crystal	symmetry	case	method	remark	κ_L (300 K, defect IFC perturbation only) [W m⁻¹ K⁻¹]
rhombohedral ZnInGaO4 (IGZO)	R3m	substitutional Au on the In site (AuIn), ordered cell, q = +2, no phonon-electron scattering, n_def = 1e20 cm⁻³, isotropic average	PBEsol (partly with r2SCAN force constants) + T-matrix and Boltzmann transport	the same calculation in r2SCAN missed its lab check on dopants that give free carriers; the defect's scattering is probably a little low; the change in the bonds probably reaches beyond the atoms calculated; the real, disordered material conducts heat much less well	19.9